First-principles data

Formula & Symmetry & Case & Functional & Remark & Result \\
\hline
amorphous Ga2O3 & - & Ga atom (bonded to 4 O; 3.47 Å from the defect) at an O vacancy (charge 0; the missing O was bonded to 3 Ga; nearest metals Ga at 1.1 Å, Ga at 1.7 Å, Ga at 2.6 Å, Ga at 3.1 Å and Ga at 3.5 Å) & DFT (r2SCAN) & not checked against measurements; a learned potential made the glass; with the core hole its sign may differ & Ga 1s XPS binding energy shift (initial-state approximation) referenced to the mean of all Ga sites in the defect-free film -0.23 eV; Ga 1s BE shift (initial state only, same atom, defective minus pristine) -0.12 eV \\
a-HfO₂ slab with 6.7 surface OH per nm² & - & reaction OH* + BuPO3H2 → O2P(OH)Bu* + H2O (BuPO3H2 = butylphosphonic acid), 1.19 nm² supercell & ωB97M-V//r2SCAN+rVV10 & r2SCAN+rVV10 missed its lab check on barriers; a higher saddle may lie on the way; a lower path may exist; one patch of a glass that a learned potential made & activation energy Ea referenced to the adsorbed state 0.07 eV; ΔETS (vs. separated reactants) -2.08 eV; largest step barrier relative to a minimum on the path 0.17 eV \\
thermal-mode ALD Ru on Ru(10-15) (precursor: RuO₄, co-reactant: CH₃OH) & - & doses: 10 Pa for 2 s then 100 Pa for 10 s, with 5 s purges & a mean-field microkinetic model on optB88-vdW//rev-vdW-DF2 (worse than guessing on published processes) & this model missed its lab check; every site acts as a step edge in the model; no growth of Ru, with solid RuO2 favoured; that may be false, as this functional puts deposition too far uphill & net number of Ru atoms deposited per unit area per cycle at 200 °C 0.00 atoms/nm²; net number of Ru atoms deposited per unit area per cycle at 300 °C 0.00 atoms/nm² \\
amorphous In-Ga-Zn oxide (In:Ga:Zn = 4:2:3) & - & O atom (bonded to 1 In, 1 Ga and 2 Zn; 2.71 Å from the defect) at an O vacancy holding two H (charge 0; as two H on metals; the missing O was bonded to 2 In and 2 Ga; nearest metals Ga at 1.7 Å, Ga at 2.2 Å, In at 2.4 Å, In at 2.4 Å and Zn at 3.6 Å) & DFT (r2SCAN) & not checked against measurements; a learned potential made the glass; with the core hole its sign may differ & O 1s XPS binding energy shift (initial-state approximation) referenced to the mean of all O sites in the defect-free film -0.04 eV; O 1s BE shift (initial state only, same atom, defective minus pristine) 0.09 eV \\
2H-WSe₂ (P63/mmc) with 6.25% of the Se atoms replaced by As (2.0×10²¹ cm⁻³) & - & layered crystal in bulk form, neutral dopant superlattice, r2SCAN+rVV10 cell parameters of the undoped host, SOC excluded & HSE06 on r2SCAN+rVV10 geometries & this method missed its lab check & hole optical mass from rigid-band filling of the pure host to the same carrier concentration 0.838 m₀; unscreened free-carrier plasma energy from rigid emptying of the undoped host's valence bands to the same hole concentration 1.82 eV \\
diamond cubic Si & Fd-3m & Be on Si's site, charge -1, C3v but nearly Td symmetry, atom: the defect's Be, with 4 Si as neighbours & DFT (r2SCAN) & a nearby empty level may soften the modes too much & highest single-atom vibrational wavenumber with all other atoms frozen 537 cm⁻¹; Einstein-oscillator wavenumber ν̃_E for one atom vibrating along its second-stiffest axis in an otherwise rigid lattice 460 cm⁻¹; Einstein wavenumber along the softest principal axis (all other atoms fixed) 429 cm⁻¹ \\
gaseous RuF3(OH)⁻ & - & quartet, anion of: trifluoro(hydroxo)ruthenium & ωB97X-D3(BJ) & - & net atomic charge of ruthenium in the Hirshfeld scheme 0.48 e; algebraically smallest Hirshfeld charge of an individual fluorine atom -0.40 e; highest net charge on an individual fluorine atom from Hirshfeld population analysis -0.37 e; Hirshfeld charge of the hydroxo ligand -0.33 e; Hirshfeld spin population ρ_spin(Ru) 2.47; min. Hirshfeld spin on one F atom 0.12 \\
adsorbed Cl adatom on a free-standing single puckered layer of SnSe & - & - & hybrid DFT (HSE06) & not checked against measurements & E^f[D^0] with Cl₂(g) as the reservoir -0.76 eV \\
an O vacancy near the interface of Al2O3 on 4H-SiC(0001) & - & 0.8 Å into the amorphous Al2O3 from interface 1, the Si face, (0001), of 4H-SiC against Al2O3, total charge +1, reaction: H in the O vacancy → the vacancy + H on a nearby anion & HISS & one path at one site in one model; the products have a lower arrangement; not checked against measurements & reverse energy barrier 0.18 eV; total-energy change from initial to final state 2.70 eV \\
amorphous phase of In-Ga-Zn-O with 1:3:6 cation stoichiometry & - & Zn atom (bonded to 4 O; to 3 O without the defect; 3.46 Å from the defect) at interstitial H (charge +1; as a hydroxyl; nearest metals Zn at 2.5 Å, In at 2.5 Å, Zn at 2.8 Å, In at 2.8 Å and Zn at 2.8 Å) & DFT (r2SCAN) & not checked against measurements; a learned potential made the glass; without the cell's charged background, about 0.2 eV higher per unit of positive charge; with the core hole its sign may differ & Zn 1s XPS binding energy shift (initial-state approximation) referenced to the mean of all Zn sites in the defect-free film 0.26 eV; Zn 1s BE shift (initial state only, same atom, defective minus pristine) -0.31 eV \\
clean NiAl(110) slab & - & O atom (bonded to 2 O) of intact adsorbed O3, areal coverage of 1.08 per square nanometer & RPBE ΔSCF on r2SCAN+rVV10 geometries & its lab check passed, but had no case like this; at best metastable, as a reacted form is lower & O 1s BE (vs. EF, one-point calibration to experiment) 531.96 eV \\
bare W(110) & - & reaction [S]* + Mo(NtBu)2(NMe2)2 → NMe2* + [S]Mo(NtBu)2(NMe2)* (Mo(NtBu)2(NMe2)2 = bis(tert-butylimido)bis(dimethylamido)molybdenum) at a full inhibitor layer of butanethiol (bound by BuSH → C4H9* + S* + ½ H2; 2.7 per nm²), 1.48 nm² cell & rev-vdW-DF2//r2SCAN+rVV10 & not checked against measurements & energy of the adsorbed products relative to the separated reactants 0.63 eV \\
amorphous HfO₂ sandwiched between TiN(001) electrodes with 5.2 additional O atoms/nm² & - & N atom (bonded to 5 Ti at 2.04 to 2.15 Å; 3.5 Å from the defect's centre; in the electrode's outer plane) at Si on Hf's site (3.1 Å into the amorphous HfO2 from the electrode's outer plane) in a stack & LAK ΔSCF on r2SCAN geometries & atoms' shifts narrowly missed their lab check; one small model of the interface; the stack has a lower, rebuilt form & N 1s CLS vs. the same atom with the defect absent -0.18 eV \\
gas-phase dissociation WCl5(NEtMe) → WCl5 + NEtMe & - & - & B2GP-PLYP-D3(BJ)//ωB97X-D3(BJ) & not checked against measurements & bond dissociation energy D_0 2.56 eV \\
amorphous InGaZnO₄ with a low mass density of 4.75 g cm⁻³ & - & Zn atom (bonded to 4 O; 3.58 Å from the defect) (the higher in shift of 2 such) at interstitial H (charge -1; as H on metal; nearest metals Ga at 1.7 Å, In at 2.0 Å, In at 2.4 Å, In at 3.2 Å and Ga at 3.4 Å) & DFT (r2SCAN) & not checked against measurements; a learned potential made the glass; usually not the lowest form at this charge; without the cell's charged background, about 0.2 eV higher per unit of positive charge; with the core hole its sign may differ & Zn 1s XPS binding energy shift (initial-state approximation) referenced to the mean of all Zn sites in the defect-free film 0.02 eV; Zn 1s BE shift (initial state only, same atom, defective minus pristine) -0.01 eV \\
clean (110) surface of molybdenum & - & reaction Ru(tmm)(CO)3 → Ru(tmm)(CO)2* + CO* (Ru(tmm)(CO)3 = tricarbonyl(trimethylenemethane)ruthenium) at a full inhibitor layer of acetylacetone (enol) (bound by Hacac → C5H7O2* + ½ H2; 3.3 per nm²), less one molecule per cell,, 1.54 nm² supercell, gas pressure 10 Pa & transition-state theory on rev-vdW-DF2//r2SCAN+rVV10 & not checked against measurements; from a constrained structure, not a true saddle; the top may be a constrained point on the way into the layer; with estimated vibrations & Arrhenius activation energy at 250 °C, relative to the adsorbed state 0.84 eV; log10 of the first-order rate constant for reaction of the adsorbed species, in s⁻¹, at 250 °C 5.3; common logarithm of the rate coefficient for the reverse process (per second) at 250 °C 0.6; log10 of the site-normalised forward rate (s⁻¹) at 250 °C, reverse step neglected -4.3 \\
tantalum disilicide & P6₂22, no. 180 & Si-rich by 0.2 at.% & RPBE + transition-state theory with r2SCAN vibrations & the same calculation in r2SCAN missed its lab check on diffusion in compounds; a lower path may exist & Arrhenius activation energy of the c-axis mass-transport diffusion coefficient of complete formula units (not a tracer coefficient) at 300 °C 4.28 eV; lg(D∥c/(cm²/s)) for net, non-tracer transport of complete formula units, T = 100 °C -61.5; lg(D∥c/(cm²/s)) for net, non-tracer transport of complete formula units, T = 300 °C -41.3; lg(D∥c/(cm²/s)) for net, non-tracer transport of complete formula units, T = 400 °C -35.7 \\
ZrIn₃ & I4/mmm, no. 139 & cell and coordinates from the r²SCAN meta-GGA & HSE06 + Boltzmann transport with a constant relaxation time & the same calculation in r2SCAN missed its lab check on Hall coefficients for a constant mean free path; so anisotropic that a polycrystal's value can lie far from the mean & ordinary low-field Hall coefficient RH for B ∥ a at 295 K (negative for electrons) -5.80 ×10⁻¹⁰ m³/C; normal Hall coefficient at 295 K in a weak magnetic field parallel to c (negative for n-type conduction) -3.19 ×10⁻¹⁰ m³/C; orientationally averaged weak-field ordinary Hall coefficient at 295 K -4.93 ×10⁻¹⁰ m³/C \\
CH₃CHCHCH₂/Rh(211) & - & - & r2SCAN+rVV10//rev-vdW-DF2 & the same calculation in rev-vdW-DF2 missed its lab check; the slab's lower magnetic state isn't used & formation energy ΔEf with respect to gaseous CH₄ and H₂ 1.84 eV \\
Hf₀.₅Zr₀.₅O₂ (orthorhombic, (100) orientation) on SiO₂ (amorphous) & - & interstitial H (charge +1; 2.2 Å into the orthorhombic Hf0.5Zr0.5O2 from the interface; nearest its centre are H at 0.0 Å, O at 1.0 Å and O at 1.8 Å) in a stack & PBEsol on HSE06 geometries & atoms' shifts narrowly missed their lab check; one small model of the interface; the alloy is an ordered stand-in & defect-induced initial-state O 1s core-level shift for one atom 1.0 Å from the defect center 1.07 eV; defect-induced initial-state O 1s core-level shift for one atom 1.8 Å from the defect center 0.54 eV; defect-induced initial-state O 1s core-level shift for one atom 2.3 Å from the defect center 0.22 eV; initial-state Hf 4f core-electron binding energy shift (ΔCEBE) induced by the defect on one atom lying 2.5 Å from its centre, the lower in value of 2 classes at that radius 0.05 eV; defect-induced chemical shift of the hafnium 4f binding energy (initial state, one atom, higher-valued of 2 environments at 2.5 Å from the defect centre) 0.18 eV; defect-induced O 1s XPS binding energy shift in the initial-state approximation for an atom located 2.6 Å from the center of the defect, ranked 3rd of the 3 types there in descending order of value 0.09 eV \\
hydroxyl-covered α-Al₂O₃(0001) surface bearing 15.3 bridging OH groups nm⁻² & - & reaction O-H* + SiMe3(NC4H8) → O-SiMe3* + pyrrolidine (first ligand exchange), 1.37 nm² surface cell & ωB97M-V//r2SCAN+rVV10 & not checked against measurements & adsorption energy of the reactant before it reacts (negative values mean binding) -0.97 eV; net reaction energy including product desorption, from separated reactants to separated products -0.55 eV; E(adsorbed products) − E(separated reactants), before desorption -1.03 eV; energy of desorption of the gaseous product 0.48 eV \\
the gas-phase ion-pair formation e⁻ + Al(NMe2) → Al⁺ + NMe2⁻ + e⁻ & - & - & B2GP-PLYP-D3(BJ)//ωB97X-D3(BJ) & not checked against measurements & thermodynamic energy threshold E_thr at 0 K 9.19 eV \\
Sc-doped rocksalt AlN with 58.3% of the cation sites substituted & - & zero stress, one Sc₂₈Al₂₀N₄₈ special quasirandom structure (SQS) & r2SCAN+rVV10 & - & volume per cation 20.24 Å3 \\
gaseous TiCl4(OH2)⁻ & - & doublet, anion of: aquatetrachlorotitanium & ωB97X-D3(BJ) & - & net atomic charge of titanium in the Hirshfeld scheme 0.23 e; algebraically smallest Hirshfeld charge of an individual chlorine atom -0.35 e; highest net charge on an individual chlorine atom from Hirshfeld population analysis -0.30 e; Hirshfeld charge on the aqua ligand 0.08 e; Hirshfeld spin population ρ_spin(Ti) 0.91; min. Hirshfeld spin on one Cl atom 0.00 \\